[r2SCAN] Ce-alloyed polar Pca2₁ HfO2 with Ce on 12.5% of cation sites, (111) film at +2% biaxial strain, one quasi-random Hf28Ce4O64 cell, uniform polarization reversal with oxygen crossing the cation planes, through Pbcm (remark: not checked against measurements): polarization switching barrier = 183.1 meV per formula unit, energy offset of the reversed-polarization state from the starting state, without dopant migration = -6.9 meV per formula unit, spontaneous polarization Ps (half the switched charge along c) = 76.6 μC/cm2
[r2SCAN molecular dynamics] Cu(100), with half a layer of Cl in fourfold hollows (c(2×2)), recoil ejection of Cu from the surface, kick along the outward normal to the Cu atom, which has 8 Cu-Cu and 2 Cu-Cl bonds to the surface and lies 1.66 Å below the highest atom, 1.01 nm² cell at 0 K (remark: this method missed its lab check on differences between elements' cohesive energies; it passes close to another atom): Eth (Cu ejected as CuCl2) = 6.55 eV
[HSE06 ΔSCF on r2SCAN geometries] amorphous InGaZnO_x (In/Ga/Zn molar ratio 3/2/1), In atom (with a share of the trapped electrons; neighbours O at 2.18, 2.18, 2.18 and 2.31 Å; nearest metal In at 2.84 Å; 3.67 Å from the defect) at an O vacancy holding one H (charge -1; as H on metal; the missing O was bonded to 1 In, 1 Ga and 1 Zn; nearest metals Zn at 1.9 Å, Ga at 1.9 Å, In at 2.2 Å, Ga at 3.2 Å and In at 3.7 Å) (remark: not checked against measurements; a learned potential made the glass; metals trap two of the electrons, and in HSE06 such forms are almost never as stable as charge +1; without the cell's charged background, about 0.2 eV higher per unit of positive charge): In 3d core-level binding energy shift relative to the In average in the defect-free film = -0.07 eV
[HSE06] AlN, vacancy–scandium complex (v_{N}–Sc_{Al}), charge +2, spin 1/2, about Cs symmetry, nucleus: Al with 4 N at 1.88 to 1.93 Å, 5.36 Å from the atom with the most spin, mean of 2 alike: quadrupole coupling constant CQ(²⁷Al) = 3.72 MHz, EFG asymmetry parameter η = 0.71, spin-up minus spin-down electron count in the atom's Voronoi cell = 0.004 electrons, l = 0 projected spin population in the atom's PAW sphere = 0.001 electrons, local p-channel spin population (PAW-sphere projection) = 0.001 electrons
[r2SCAN] amorphous gallium zinc oxide with an atomic Ga:Zn ratio of 2:1, O atom (bonded to 3 Ga; 3.12 Å from the defect) at an O vacancy with one H 2.8 Å away (charge -1; as H on metal; the missing O was bonded to 2 Ga and 1 Zn; the metals nearest to the vacant site are Ga at 1.5 Å, Ga at 1.5 Å, Zn at 2.6 Å, Ga at 3.5 Å and Zn at 3.5 Å) (remark: such values missed their lab check; a learned potential made the glass; metals trap two of the electrons): ¹⁷O quadrupolar coupling constant C_Q = 6.09 MHz, EFG asymmetry parameter η = 0.34
[r2SCAN+rVV10] OH-terminated α-cristobalite SiO2(101) with 4.9 OH nm⁻² as single silanols, reaction Ge-O-H* + Sn(NMe2)4 → Ge-O-Sn(NMe2)3* + HNMe2 (next cycle's ligand exchange; following O-H* + GeCl4 → O-GeCl3* + HCl and then O-GeCl3* + H2O → O-GeCl2(OH)* + HCl and then O-GeCl2(OH)* + H2O → O-GeCl(OH)2* + HCl and then O-GeCl(OH)2* + H2O → O-Ge(OH)3* + HCl; the grafted Ge is bonded to one O of the surface), 1.63 nm² cell: pre-reaction HOMO level of the slab relative to E_vac = -8.07 eV, E_LUMO of the slab vs. vacuum (before the step) = -1.61 eV, Δμz per cell at the TS relative to the surface before reaction (z along the outward normal) = 0.61 e Å, Hirshfeld net atomic charge of the reacting oxygen in the activated complex = -0.30 e
[r2SCAN] 4H-SiC, scandium–fluorine complex (Sc_{Si}–F_{C}), in its lowest form at each charge (remark: not checked against measurements): Ω_rel at q = 0 = 12.7 Å3, biaxial strain coefficient of the formation energy, (001) plane, tensile strain positive, charge state q = 0 = -112 meV/%, strain sensitivity of the defect formation energy under [100] uniaxial tensile stress, signed minimum over orientations (q = 0) = -77 meV/%, strain derivative of the defect formation energy for uniaxial stress along [100] (tensile strain positive), charge state 0, maximum over defect orientations = 19 meV/%
[PBEsol + harmonic transition-state theory on rescaled r2SCAN geometries and vibrations] TiC (Fm-3m, #225), I_{i} migration, at rest I takes a site of C and pushes that atom out, under 1 bar of I2, as if the solution stayed dilute and no compound formed (remark: not checked against measurements; the small cell strains the interstitial, raising its energy; the small cell strains the saddle, raising its energy; a lower path may have been missed): log10 permeability in atoms/(m·s) at 100 °C = -172.7, log10 permeability in atoms/(m·s) at 400 °C = -87.8, log10 permeability in atoms/(m·s) at 800 °C = -48.2
[PBEsol on HSE06 geometries] c-BN, carbon–carbon complex (C_{B}–C_{B}), charge -1, spin 1/2, about C1 symmetry, nucleus: B with 4 N at 1.47 to 1.58 Å, 2.86 Å from the atom with the most spin (remark: this charge is never the stable one): ¹¹B isotropic HFCC = -6.26 MHz, A_dip(¹¹B) (A∥ = A_iso + 2A_dip) = 1.46 MHz, ¹¹B nuclear quadrupole coupling eQV_zz/h = -0.80 MHz, spin-up minus spin-down electron count in the atom's Voronoi cell = 0.010 electrons
[LAK on r2SCAN geometries] amorphous Ga-Zn oxide (Ga:Zn = 1:5), H atom (neighbours Ga at 1.62 Å (which has 3 O), Zn at 1.89 Å (3 O); nearest O at 2.74 and 2.78 Å) at an O vacancy holding one H (charge +1; as H on metal; the missing O was bonded to 2 Ga and 1 Zn; nearest metals Ga at 1.7 Å, Zn at 2.0 Å, Ga at 2.9 Å, Zn at 3.1 Å and Ga at 3.4 Å) (remark: such values missed their lab check, which had only other elements; a learned potential made the glass): NQCC C_Q for ²H = 0.064 MHz, EFG asymmetry parameter η = 0.31
[r2SCAN] amorphous In-Ga-Zn oxide (In:Ga:Zn = 1:1:2), Ga atom (bonded to 4 O; 3.73 Å from the defect) (the higher in coupling of 2 such) at an O vacancy with one H 4.8 Å away (charge -1; as H on metal; the missing O was bonded to 1 In and 2 Zn; the metals nearest to the vacant site are In at 1.4 Å, Zn at 2.0 Å, Zn at 2.5 Å, Zn at 3.1 Å and Zn at 3.3 Å) (remark: such values missed their lab check; a learned potential made the glass; metals trap two of the electrons, and in HSE06 such forms are almost never as stable as charge +1; the sign means little, as η is near 1): C_Q (e²qQ/h) of ⁷¹Ga = 11.6 MHz, EFG asymmetry parameter η = 0.97
[PBEsol] In at the coincidence interface of Ir(111) with Ti-terminated TiN(111), one solute atom per 1.02 nm², matched at 16:13 surface cells, rotated by 13.9°, TiN strained by 0.8% and 0.8% (remark: the same calculation in r2SCAN missed its lab check; an idealized interface, with no sites tried inside the TiN; the conductor would break within itself first): free-surface minus interface segregation energy per solute atom (Rice-Wang, negative = embrittling), with the solute on the Ir fracture surface = -1.90 eV
[HSE06-D3(BJ)//r2SCAN+rVV10] CuCl(110) facet, reaction Cu(py)2* + Cl* → Cu vacancy + CuCl(py)2(g) (py = pyridine) at a top Cu atom (originally bonded to 3 Cl), 1.60 nm² cell (remark: not checked against measurements; the whole slab distorted, so it may not be the real surface): desorption energy (E_des) of the etch product = 2.50 eV
[r2SCAN] an extra Mo atom in amorphous ZrO2, charge 0, mean over cells' lowest sites (remark: a learned potential made the glass; an electronic state is unsure): atoms-in-molecules (AIM) charge on Mo = 1.03 e, total magnetic moment = 0.7 μ_B
[PBEsol] polar Pca2₁ phase of ZrO2 with 6.25 cat.% Ca and 12.5 cat.% Ta, stress-free, one quasi-random Zr26Ta4Ca2O64 cell: ⟨ε^S⟩, static relative permittivity = 28.4, static dielectric constant along the long a axis at fixed strain = 23.4, static relative permittivity εr along the b axis at constant strain = 32.9, low-frequency dielectric constant along [001], the polar axis, at constant strain = 28.8
[r2SCAN molecular dynamics] hydroxylated monoclinic ZrO2(-111), with 2.3 terminal OH, 2.3 bridging OH and 2.3 H2O per nm², recoil ejection of H2O from the surface, kick along the outward normal to the group H2O as a whole, which has 1 O-Zr bond to the surface and whose O lies 0.23 Å below the highest atom, 1.33 nm² cell at 0 K (remark: not checked against measurements; may be off, as the trajectory didn't conserve energy well; the threshold for a recoil of one of its atoms alone could be quite different): threshold recoil energy = 1.44 eV, threshold recoil energy divided by the unrelaxed removal energy = 0.92
[RPBE//rev-vdW-DF2] the reaction N2O* → NO* + N* on Ru(0001) precovered with 3.1 Me-amd per nm², 1.59 nm² cell, Me-amd: N,N'-dimethylacetamidinate (remark: the reactant is unbound in this method, so this means little; the top lies below the separated reactants or products): forward barrier Ea,fwd, referenced to the adsorbed reactant = -0.05 eV
[HSE06] HfZrO4 (Pc), Ta on Hf's site, net spin 2 μB at charge -1 and 1 μB at charge -2 (remark: one charge is never the lowest (negative U); the host also self-traps holes; such values missed their lab check): 0 K emission peak width (FWHM) for capture of a VBM hole by the -2 charge state = 0.46 eV
[LAK on r2SCAN geometries] amorphous InGaZnO_x (In/Ga/Zn molar ratio 2/1/1), O atom (bonded to 3 In and 1 Ga; 2.92 Å from the defect) at two interstitial H from a split H2 (charge 0; as one H on metal and a hydroxyl; the metals nearest to either H are In at 1.7 Å, Zn at 2.5 Å, Ga at 2.6 Å, In at 2.6 Å and Ga at 3.0 Å) (remark: such values missed their lab check; a learned potential made the glass; the structure isn't a minimum in HSE06): ¹⁷O quadrupolar coupling constant C_Q = 1.20 MHz
[r2SCAN+rVV10] vacancy-compensated Sc-doped Pca2₁ Hf0.75Zr0.25O2, Sc on 12.5% of cation sites and vacancies on 3.12% of O sites, stress-free, one quasi-random Hf21Zr7Sc4O62 cell, uniform polarization reversal with oxygen crossing the cation planes, through Pbcm (remark: this method missed its lab check; real films switch at far lower fields): intrinsic Ec from the steepest slope of the path (forward) = 19.0 MV/cm, intrinsic Ec from the steepest slope of the path (backward) = 21.1 MV/cm
[DD-r2SCAN] corundum (Al2O3), chlorine–calcium complex (Cl_{O}–Ca_{Al}), in its lowest form at each charge (remark: not checked against measurements): relaxation volume for q = +1, EF at the VBM = 22.6 Å3, defect relaxation volume in charge state +1 at EF = E_CBM = 30.6 Å3
[LAK on r2SCAN geometries] amorphous indium gallium oxide with an atomic In:Ga ratio of 3:1, O atom (bonded to 2 In and 1 Ga; 2.67 Å from the defect) at interstitial H (charge -1; as H on metal; nearest metals In at 1.8 Å, Ga at 2.1 Å, In at 2.7 Å, In at 2.9 Å and In at 3.3 Å) (remark: such values missed their lab check; a learned potential made the glass; usually not the lowest form at this charge): ¹⁷O quadrupolar coupling constant C_Q = 4.48 MHz
[r2SCAN on r2SCAN+rVV10 geometries] free-standing (001) slab of monoclinic (P21/c) ZrO2 with 6 cation layers, 2×1 cell, bare, doped with 2 Sm for Zr and 1 O vacancy per 54 Å² cell, dopants in the outermost cation layer (remark: not checked against measurements): energy of solution of Sm from cubic bixbyite Sm2O3, releasing monoclinic ZrO2 = -0.148 eV per Sm, doping-induced change in the vacuum level difference (dopant-side surface minus opposite surface) = -1.38 eV
[transition-state theory on PBEsol] P_1 on Rh(110) (remark: the same calculation in r2SCAN+rVV10 missed its lab check on barriers): Γ_hop per path in the easiest direction at 25 °C = 8.6e+06 s⁻¹, Γ_hop per path in the easiest direction at 100 °C = 1.1e+08 s⁻¹, Γ_hop per path in the easiest direction at 250 °C = 2e+09 s⁻¹, Γ_hop per path in the easiest direction at 400 °C = 9.8e+09 s⁻¹
[HSE06 on r2SCAN geometries] Si (Fd-3m, #227), substitutional Nb on the Si site at the 90° Shockley partial dislocation, Burgers vector 1/6⟨112⟩, line along ⟨110⟩, glide plane (111), core structure: glide set, with the double-period reconstruction, one defect per 15.4 Å of line (remark: the same calculation in r2SCAN missed its lab check): dislocation binding energy of the defect with charge 0, positive if attractive = 1.43 eV, dislocation binding energy of the defect with charge +1, positive if attractive = 1.31 eV, dislocation binding energy of the defect with charge -1, positive if attractive = 1.33 eV
[rev-vdW-DF2] HBr on O-precovered Pt(111) (quarter monolayer, fcc hollows, 2×2 periodicity), coverage 0.94 per nm², intact (remark: at best metastable, as a reacted form is lower in r2SCAN+rVV10): shortest interfacial Br-Pt bond, adsorbate Br to substrate Pt = 2.73 Å
[PBEsol on HSE06 geometries] A-La2O3, hydrogen–germanium complex (H_{i}–Ge_{La}), charge +1, spin 1/2, about Cs symmetry, nucleus: O with 1 Ge at 1.93 Å and 3 La at 2.53 to 2.58 Å, 1.93 Å from the atom with the most spin, mean of 2 alike (remark: this charge is never the stable one): isotropic part of the ¹⁷O hyperfine tensor = -95.5 MHz, ¹⁷O dipolar hyperfine coupling T (A∥ = a_iso + 2T) = -19.7 MHz, quadrupolar coupling constant χ of oxygen-17 = -4.43 MHz, spin-up minus spin-down electron count in the atom's Voronoi cell = 0.143 electrons
[HISS] substitutional N on an O site near the amorphous HfO2/amorphous InGa3Zn2O8 interface, 0.6 Å into the amorphous InGa3Zn2O8 from interface 1 (remark: one site in one model; a metastable level in HSE06; includes a wider rearrangement of the stack; the same calculation in HSE06 missed its lab check): +4/+3 CTL referenced to the VBM of amorphous InGa3Zn2O8 = 2.59 eV
[RPBE//rev-vdW-DF2] NH3 adsorbed on (211)-oriented iridium after prior adsorption of 1.6 C₅H₅ groups per nm², 1.82 nm² cell (remark: the same calculation in rev-vdW-DF2 missed its lab check on clean surfaces; the clean surface's cell may differ in width): change in E_ads with respect to the pristine surface (positive = less strongly bound) = 0.30 eV
[ωB97M-V//ωB97X-D3(BJ)] the gas-phase dissociation AsMe2(NEtMe)⁺ → AsMe(NEtMe) + CH3⁺ (remark: not checked against measurements): ΔE_diss(0 K) = 5.09 eV
[ωB97M-V/SMD//B3LYP-D4] the aqueous cleavage of the Ti-N bond of Ti(OOH)(OH)2-NHTi(OH)3 (a cluster model of titanium nitride in peroxide) by OH⁻, 3 further explicit waters, etchant at 1 mol/L, hydrolysis (remark: this method missed its lab check; the change with temperature is unreliable; the metal has fewer neighbors than in many solids, so may react far more easily than its film; the metal may hold too few waters; ωB97M-V's barriers on metals are below measured ones; forms with a further bridge, which can be much lower, were left out): Gibbs energy of activation at 80 °C taken as the largest increase from the reactants or any preceding minimum = 23.2 kJ mol⁻¹, log₁₀(k_TST/s⁻¹) per bond (80 °C, [etchant] = 1 M) = 9.4
[r2SCAN + one-dimensional multiphonon theory with HSE06 coupling] GaN, fluorine–lithium complex (F_{i}–Li_{Ga}), net spin 1 μB at charge -2 and 0 μB at charge -3 (remark: the pair isn't bound at some charges; the carrier changes its orbital on the way; such values missed their lab check badly, and real capture can be far faster): σn(T = 300 K) for direct multiphonon capture of an electron at a defect of charge -2 = 1.3e-19 cm²